DFT results

formula, space group, case, method, remark, d_min(Si–Si) [angstrom], smallest separation between any silicon atom and its nearest tantalum neighbour [angstrom], smallest separation between any silicon atom and its nearest nitrogen neighbour [angstrom], d_min(Ta–Ta) [angstrom], smallest separation between any tantalum atom and its nearest nitrogen neighbour [angstrom], d_min(N–N) [angstrom]
TaN, "P-6m2, No. 187", "random substitution of tantalum by silicon, defect-to-lattice-site ratio 11.8:100, corresponding to 24% of the tantalum positions", PBEsol, many defects may have changed form on relaxing, 2.16, 2.39, 1.71, 2.73, 1.97, 2.30